{"compound": "Be3ZnSe4", "space_group": "P-43m, #215", "system": "at 4 GPa", "method": "DFT-PBEsol", "lowest optical phonon at the zone centre (negative if imaginary) [cm⁻¹]": 98.67, "mean electronic relative permittivity": 6.462, "mean lattice thermal conductivity at 300 K [W/(m K)]": 33.20, "mean lattice thermal conductivity at 300 K with a single isotope of each element [W/(m K)]": 38.45, "long-wavelength refractive index (mean over directions)": 2.542, "birefringence (extraordinary less ordinary index)": 0.000}
{"compound": "CsCl3", "space_group": "R-3m, #166", "method": "DFT-HSE06", "lowest optical phonon at the zone centre (negative if imaginary) [cm⁻¹]": 51.00}
{"compound": "SrPdH6", "space_group": "R-3m, #166", "method": "PBEsol+SOC", "lowest optical phonon at the zone centre (negative if imaginary) [cm⁻¹]": 92.29}
{"compound": "trigonal BaSi2", "space_group": "P-3m1", "system": "-1.5% biaxial strain in the (10-10) plane", "method": "DFT-PBEsol", "lowest optical phonon at the zone centre (negative if imaginary) [cm⁻¹]": 147.6}
{"compound": "Fe5Ga", "space_group": "Cmmm", "method": "DFT-PBEsol", "lowest optical phonon at the zone centre (negative if imaginary) [cm⁻¹]": 99.32}
{"compound": "Ag2CuAsTe4", "space_group": "I-4", "system": "+1% biaxial strain in the (110) plane", "method": "DFT-r2SCAN", "lowest optical phonon at the zone centre (negative if imaginary) [cm⁻¹]": 25.18}
{"compound": "beta-Be3N2", "system": "(0001)-plane biaxial strain: -1.2%", "method": "DFT-HSE06", "lowest optical phonon at the zone centre (negative if imaginary) [cm⁻¹]": 249.1}
{"compound": "Hg4Zn3Se2Te5", "space_group": "R3m, #160", "method": "DFT-r2SCAN", "lowest optical phonon at the zone centre (negative if imaginary) [cm⁻¹]": 14.93}
{"compound": "Ga5N2As3", "space_group": "Imm2, #44", "system": "in the Ga5N2P3 lattice", "method": "DFT-PBEsol", "lowest optical phonon at the zone centre (negative if imaginary) [cm⁻¹]": 43.83}
{"compound": "Ru2NiAl3", "space_group": "Cmmm, #65", "method": "SevenNet-l3i5 (machine-learned potential)", "lowest optical phonon at the zone centre (negative if imaginary) [cm⁻¹]": 101.5}
{"compound": "Fr2NaTlF6", "space_group": "Fm-3m, #225", "method": "DFT-PBEsol", "lowest optical phonon at the zone centre (negative if imaginary) [cm⁻¹]": 53.58, "mean electronic relative permittivity": 2.626, "long-wavelength refractive index (mean over directions)": 1.621, "birefringence (extraordinary less ordinary index)": 0.000}
{"compound": "Ta2Ge", "space_group": "I4/mmm, #139", "system": "in the Ta2Sn lattice", "method": "HSEsol", "lowest optical phonon at the zone centre (negative if imaginary) [cm⁻¹]": 136.0}
{"compound": "Pb3CdS2Se2", "space_group": "R3m, #160", "method": "PET-OMAD-S (machine-learned potential)", "lowest optical phonon at the zone centre (negative if imaginary) [cm⁻¹]": 38.14}
{"compound": "Au2O3", "space_group": "Fdd2", "method": "DFT-r2SCAN", "lowest optical phonon at the zone centre (negative if imaginary) [cm⁻¹]": 91.39, "mean lattice thermal conductivity at 300 K [W/(m K)]": 36.83, "mean lattice thermal conductivity at 300 K with a single isotope of each element [W/(m K)]": 36.85}
{"compound": "CuAl", "space_group": "P4/mmm, #123", "method": "DFT-HSE06", "lowest optical phonon at the zone centre (negative if imaginary) [cm⁻¹]": 234.0}
{"compound": "Mg2ZrPd", "space_group": "P4/mmm, #123", "method": "SevenNet-0 (machine-learned potential)", "remark": "doubtful: it relaxed to a cell whose proportions differ from the given one's by over 8%", "lowest optical phonon at the zone centre (negative if imaginary) [cm⁻¹]": 100.1}
{"compound": "zinc-blende ZnSe", "space_group": "F-43m, #216", "system": "+3% [001] uniaxial strain, lateral dimensions fixed", "method": "SOGGA", "lowest optical phonon at the zone centre (negative if imaginary) [cm⁻¹]": 201.6}
{"compound": "ZrW3Se7Te", "space_group": "P3m1, #156", "method": "rVV10", "lowest optical phonon at the zone centre (negative if imaginary) [cm⁻¹]": 12.62}
{"compound": "NiPtAg2O4", "space_group": "P2/m, #10", "system": "-1.5% strain applied along the [010] axis", "method": "BEEF-vdW", "lowest optical phonon at the zone centre (negative if imaginary) [cm⁻¹]": 19.88}
{"compound": "Fr2PdH6", "space_group": "Fm-3m, #225", "system": "at 3 GPa", "method": "DFT-r2SCAN", "lowest optical phonon at the zone centre (negative if imaginary) [cm⁻¹]": 55.90, "mean electronic relative permittivity": 3.063, "long-wavelength refractive index (mean over directions)": 1.750, "birefringence (extraordinary less ordinary index)": 0.000}
{"compound": "PtS", "space_group": "P42/m, #84", "system": "(001)-plane biaxial strain: -0.75%", "method": "GFN1-xTB (tight binding)", "lowest optical phonon at the zone centre (negative if imaginary) [cm⁻¹]": 57.46}
{"compound": "downeyite (SeO2)", "method": "r2SCAN+D3(BJ)", "lowest optical phonon at the zone centre (negative if imaginary) [cm⁻¹]": 47.66}
{"compound": "ordered In0.5Al0.5N", "space_group": "R-3m, #166", "system": "(0001)-plane biaxial strain: +3.6%", "method": "DFT-PBEsol", "lowest optical phonon at the zone centre (negative if imaginary) [cm⁻¹]": 170.4}
{"compound": "LiAgGa2Se3Te", "space_group": "P1, #1", "method": "DFT-r2SCAN", "lowest optical phonon at the zone centre (negative if imaginary) [cm⁻¹]": 41.98, "mean electronic relative permittivity": 6.812, "long-wavelength refractive index (mean over directions)": 2.610}